Simulation summary

Calculations on trigonal ordered Hf₀.₅Zr₁.₅N (P-3m1) with DFT-r2SCAN yield a bulk modulus of 161 GPa.

With DFT-r2SCAN, we obtain for tetragonal intermetallic Y₂MgNi₂ (P4/mbm) a bulk modulus of 74 GPa.

With r2SCAN+rVV10, we obtain for BaGe2 (Pnma) a bulk modulus of 34 GPa.

Calculations on tetragonal intermetallic Ta₂Ga₅ (P4/mbm) with DFT-r2SCAN yield a bulk modulus of 126 GPa.

With r2SCAN+rVV10, we obtain for hexagonal intermetallic CaNi₅ (P6/mmm) a bulk modulus of 144 GPa.

With DFT-r2SCAN, we obtain for cubic intermetallic ScAg₂Al (Fm-3m) a bulk modulus of 105 GPa.

Calculations on hexagonal ordered GaSe₀.₇₅S₀.₂₅ (P6₃mc) with r2SCAN+D4 yield a bulk modulus of 32 GPa.

With DFT-r2SCAN, we obtain for rhombohedral magnesium tungsten oxide (Mg₃WO₆) (R-3) a bulk modulus of 146 GPa.